Simulation summary

Boltzmann equation in PET-MAD, on a structure that the potential relaxed and DFT didn't gives trigonal HfTa8Pt8AuGa9 [P31m] (temperature: 300) an average κL at 300 K (MLIP, BTE) of 13.29 W/mK, a lattice thermal conductivity (LTC) along the highest-LTC direction, MLFF-based BTE, 300 K of 13.49 W/mK, a min. principal κL (300 K, BTE, MLIP) of 13.20 W/mK, a MLIP-based Boltzmann-transport lattice thermal conductivity anisotropy (highest/lowest direction) at 300 K of 1.02, an average lattice thermal conductivity without isotope scattering at 300 K from the Boltzmann transport equation with a machine-learned interatomic potential of 13.34 W/mK and a mean relative phonon linewidth at 300 K (BTE, machine-learning potential) of 0.46 %.
Boltzmann equation in PET-MAD, on a structure that the potential relaxed and DFT didn't predicts that trigonal NaCuCo2O4 [P-3m1] (temperature: 300) has an average κL at 300 K (MLIP, BTE) of 48.91 W/mK, a lattice thermal conductivity (LTC) along the highest-LTC direction, MLFF-based BTE, 300 K of 65.16 W/mK, a min. principal κL (300 K, BTE, MLIP) of 16.42 W/mK, a MLIP-based Boltzmann-transport lattice thermal conductivity anisotropy (highest/lowest direction) at 300 K of 3.97, an average lattice thermal conductivity without isotope scattering at 300 K from the Boltzmann transport equation with a machine-learned interatomic potential of 49.93 W/mK and a mean relative phonon linewidth at 300 K (BTE, machine-learning potential) of 0.60 %.
Boltzmann equation in PET-MAD, on a structure that the potential relaxed and DFT didn't gives tetragonal LaBiZnThO3 [P4/nmm] (temperature: 300) an average κL at 300 K (MLIP, BTE) of 2.46 W/mK, a lattice thermal conductivity (LTC) along the highest-LTC direction, MLFF-based BTE, 300 K of 3.26 W/mK, a min. principal κL (300 K, BTE, MLIP) of 0.86 W/mK, a MLIP-based Boltzmann-transport lattice thermal conductivity anisotropy (highest/lowest direction) at 300 K of 3.81, an average lattice thermal conductivity without isotope scattering at 300 K from the Boltzmann transport equation with a machine-learned interatomic potential of 2.47 W/mK and a mean relative phonon linewidth at 300 K (BTE, machine-learning potential) of 3.19 %.
Boltzmann equation in PET-MAD, on a structure that the potential relaxed and DFT didn't gives AgAlO2 [R-3m] (temperature: 300) an average κL at 300 K (MLIP, BTE) of 44.91 W/mK, a lattice thermal conductivity (LTC) along the highest-LTC direction, MLFF-based BTE, 300 K of 47.65 W/mK, a min. principal κL (300 K, BTE, MLIP) of 39.41 W/mK, a MLIP-based Boltzmann-transport lattice thermal conductivity anisotropy (highest/lowest direction) at 300 K of 1.21, an average lattice thermal conductivity without isotope scattering at 300 K from the Boltzmann transport equation with a machine-learned interatomic potential of 45.60 W/mK and a mean relative phonon linewidth at 300 K (BTE, machine-learning potential) of 0.83 %.